Simulation summary

Formula & Space group & Functional & Phonon contribution to the resistivity at T = 300 K along the best-conducting axis [μΩ cm] & Average current spin polarisation with electron–phonon scattering alone [%] & Unsigned mean current spin polarisation with phonon scattering alone [%] & Maximum spin polarization of the phonon-limited current over all directions [%] \\
\hline
cubic Fe$_{3}$Pt & Pm-3n, #223 & PBEsol & 6.35 & 97 & 97 & 97 \\